Calculated properties

* monoclinic Sc$_4$H$_{11}$F in Cm, no. 8: TASK theoretical largest gap near E$_F$ 0.579 eV, theoretical HOMO-LUMO gap 0.579 eV
* tetragonal Al$_4$CuPd$_3$La$_2$ in P$\bar{4}$m2, no. 115, substitutional Ni impurity at the Cu site, substituted fraction x = 1/4: vdW-DF-C09 near-Fermi-level density of states (DOS, window half-width ≈ 0.4 eV) 0.727 states/eV per atom
* PtCu2 in P-3m1, (11-20) surface, 4.0 Å film: r2SCAN avg. NN distance r$_{NN}$ 2.500 Å, vertical distance between the film's topmost and bottommost nuclei 2.637 Å, minimum interatomic distance 2.349 Å
* rhombohedral AlNiCo$_2$ in R3m, no. 160, substitutional Ru impurity at the Co site (next to 9 Co and 3 Ni), Ru doping level: 25%: r2SCAN near-Fermi-level density of states (DOS, window half-width ≈ 0.4 eV) 0.822 states/eV per atom, near-E$_F$ spin polarization -24.55 %, total magnetic moment per cell 5.964 μB, maximum local spin moment 2.030 μB
* monoclinic Zn$_2$Ba$_3$Ge$_4$(110) slab in C2/m, no. 12, slab thickness = 8.2 Å: r2SCAN+rVV10 near-Fermi-level density of states (DOS, window half-width ≈ 0.2 eV) 0.496 states/eV per atom
* CaGa2Sn in Pnma, (001) surface, 11.3 Å film: HSE06 vacuum work function 4.15 eV
* Au3Sb2 in Ibam: N12 near-Fermi-level density of states (DOS, window half-width ≈ 0.4 eV) 0.417 states/eV per atom
* YbIn3 in Pm-3m: PBEsol theoretical bandgap 0.00 eV
* trigonal Sc$_2$Se in P$\bar{3}$m1, no. 164: v2-sregTM near-Fermi-level density of states (DOS, window half-width ≈ 0.4 eV) 1.120 states/eV per atom
* AuZn2Ga in P4/mmm, (110) surface, 7.4 Å film: LDA (remark: doubtful: it includes the strain energy of another functional's geometry) surface energy per unit area 0.69 J m-2
* tetragonal Al$_4$NiPtRu$_2$(110) slab in P4/mmm, no. 123, slab thickness = 10.6 Å: HSE12 theoretical bandgap 0.00 eV
* PdCu8 in I4/mmm: EAM (force field) mean atomic volume 12.2 Å³/atom